First-principles data

When ZrO2 (amorphous) is measured, the mean surface energy is 0.7 J/m² (surface enthalpy, derived from calorimetric data). With DFT-PBEsol, we obtain for the (0 1 0) surface plane of zirconium dioxide (ZrO₂) [No. 62] (5.1 Å slab) a specific surface energy of 1.66 J/m².
With SevenNet-0 (machine-learned potential), we obtain for the (11-20) surface of LaY [P3m1] (5.5 Å film) a specific surface energy of 0.48 J/m².
With DFT-PBEsol, we obtain for MgZn₃O₄ (112̄0) [No. 160] (6.5 Å slab) a specific surface energy of 1.13 J/m².
Calculations on InAlP₂ (1 0 0) [No. 115] (14.0 Å slab) with optB86b-vdW (remark: doubtful: it includes the strain energy of another functional's geometry) yield a specific surface energy of 0.92 J/m².
With DFT-r2SCAN, we obtain for L12 TaCo₃ (1 1 1) (10.4 Å slab) a specific surface energy of 3.09 J/m².
Calculations on the (110) surface of anatase HfO2 [I41/amd] (7.1 Å film) with AM05 yield a specific surface energy of 1.81 J/m².
Calculations on CrMnTe₂ (112̄0) [No. 160] (4.4 Å slab) with MACE-MPA-0 (machine-learned potential) yield a specific surface energy of 0.27 J/m².
With WC, we obtain for Hf₂Ta₃C₅ (0 1 0) [No. 71] (9.0 Å slab) (remark: doubtful: it includes the strain energy of another functional's geometry) a specific surface energy of 1.82 J/m².
Calculations on the (001) surface of Sr2CuO4 [I4/mmm] (18.1 Å film) with DFT-PBE (remark: doubtful: it includes the strain energy of another functional's geometry) yield a specific surface energy of 0.43 J/m².
With DFT (LDA), we obtain for the (001) surface of rock-salt LiCl [Fm-3m] (12.8 Å film) (remark: doubtful: it includes the strain energy of another functional's geometry) a specific surface energy of 0.31 J/m².
With MACE-MPA-0 (machine-learned potential), we obtain for the (11-20) surface of NaLaO2 [R-3m] (5.5 Å film) a specific surface energy of 1.11 J/m².
When Al (Fm-3m) is measured, the mean surface energy is 1.14 J/m² (in ultra high vacuum or helium). With MS2, we obtain for the (111) surface of Al [Fm-3m] (20.9 Å film) a specific surface energy of 0.95 J/m².
With DFT-r2SCAN, we obtain for Mg₅S₄Se (112̄0) [No. 160] (6.0 Å slab) (remark: doubtful: it includes the strain energy of another functional's geometry) a specific surface energy of 0.66 J/m².
With DFT-PBEsol, we obtain for Si₃CGe₂ (112̄0) [No. 156] (5.5 Å slab) a specific surface energy of 0.80 J/m².
Measurements on SiO2 (amorphous) find a mean surface energy of 0.259 J/m² (296 K, surface in air, HF solution calorimetry). Calculations on the (1 0 0) surface plane of stishovite (silicon dioxide) (8.5 Å slab) with DFT-PBE yield a specific surface energy of 0.98 J/m².
Calculations on Ge₂N₂O (0 1 0) [No. 36] (5.8 Å slab) with DFT (LDA) (remark: doubtful: it includes the strain energy of another functional's geometry) yield a specific surface energy of 1.73 J/m².
With DFT-PBE, we obtain for In₄NPAs₂ (0 1 0) [No. 8] (8.3 Å slab) a specific surface energy of 0.42 J/m².
Calculations on Ni₃In₂Bi₂ (0 0 1) [No. 12] (15.4 Å slab) with DFT-r2SCAN yield a specific surface energy of 0.76 J/m².
Calculations on GeSiO₄ (1 0 0) [No. 31] (5.6 Å slab) with DFT (LDA) (remark: doubtful: it includes the strain energy of another functional's geometry) yield a specific surface energy of 1.72 J/m².
Calculations on the (110) surface of TiCo [Pm-3m] (6.2 Å film) with DFT (LDA) (remark: doubtful: it includes the strain energy of another functional's geometry) yield a specific surface energy of 2.31 J/m².
Calculations on PtNiSi₂ (1 0 0) [No. 31] (5.3 Å slab) with RPBE (remark: doubtful: it includes the strain energy of another functional's geometry) yield a specific surface energy of 1.39 J/m².
Calculations on the (110) surface of InSn [P4/mmm] (4.7 Å film) with DFT-r2SCAN yield a specific surface energy of 0.48 J/m².
Calculations on SnSeS (1 1 0) [No. 74] (5.4 Å slab) with DFT-PBE yield a specific surface energy of 0.24 J/m².
Calculations on the (11-20) surface of GaAlN2 [P3m1] (7.9 Å film) with DFT-PBE yield a specific surface energy of 1.91 J/m².